ZnAu₃Pd₁₂ in P4/mmm, #123
functional: DFT-r2SCAN
elastic constant (C11): 207 GPa
elastic constant (C12): 158 GPa
elastic constant (C13): 159 GPa
elastic constant (C33): 209 GPa
elastic constant (C44): 69.4 GPa
elastic constant (C66): 69.5 GPa

HgCu₂GeSe₂S₂ in C2, #5
functional: DFT-r2SCAN
elastic constant (C46): -1.5 GPa

Ir₄RhY₂B₄ in Fmmm, #69
functional: DFT-r2SCAN
elastic constant (C11): 465 GPa
elastic constant (C12): 108 GPa
elastic constant (C13): 123 GPa
elastic constant (C22): 330 GPa
elastic constant (C23): 153 GPa
elastic constant (C33): 449 GPa

ZnPtRhNb in I4̄m2, #119
functional: DFT-r2SCAN
elastic constant (C11): 276 GPa
elastic constant (C12): 217 GPa
elastic constant (C13): 178 GPa
elastic constant (C33): 368 GPa
elastic constant (C44): 83.7 GPa
elastic constant (C66): 167 GPa

SrAu2S4 in I41/a
functional: DFT-r2SCAN
elastic constant (C16): 11.7 GPa

HfNi5 in F-43m
functional: DFT-r2SCAN
elastic constant (C11): 323 GPa
elastic constant (C12): 146 GPa
elastic constant (C44): 110 GPa

UAsS in P4/nmm, #129
functional: DFT-r2SCAN
elastic constant (C11): 163 GPa
elastic constant (C12): 70.7 GPa
elastic constant (C13): 40.4 GPa
elastic constant (C33): 151 GPa
elastic constant (C44): 55.4 GPa
elastic constant (C66): 79.1 GPa

CoHf₃ in Cmcm, #63
functional: DFT-r2SCAN
elastic constant (C44): 36.1 GPa
elastic constant (C55): 52.2 GPa
elastic constant (C66): 58.5 GPa

C₈H₁₀MnN₁₂ in P1̄, #2
functional: r²SCAN+rVV10
elastic constant (C44): 13.8 GPa
elastic constant (C55): 7.0 GPa
elastic constant (C66): 7.2 GPa
elastic constant (C14): -0.6 GPa
elastic constant (C15): 0.7 GPa
elastic constant (C16): -1.2 GPa

AlCu₂Sc₂ in P4/mbm, #127
functional: DFT-r2SCAN
elastic constant (C11): 154 GPa
elastic constant (C12): 65.2 GPa
elastic constant (C13): 85.0 GPa
elastic constant (C33): 113 GPa
elastic constant (C44): 64.8 GPa
elastic constant (C66): 46.6 GPa

Sn₄PtPdLa₂ in Pm, #6
functional: DFT-r2SCAN
elastic constant (C44): 41.9 GPa
elastic constant (C55): 34.8 GPa
elastic constant (C66): 37.0 GPa
elastic constant (C15): -4.7 GPa
elastic constant (C25): 3.8 GPa
elastic constant (C35): -7.0 GPa

RhNi₂La₂ in Immm, #71
functional: DFT-r2SCAN
remark: elastically unstable
elastic constant (C11): 148 GPa
elastic constant (C12): 81.8 GPa
elastic constant (C13): 66.5 GPa
elastic constant (C22): 147 GPa
elastic constant (C23): 67.7 GPa
elastic constant (C33): 123 GPa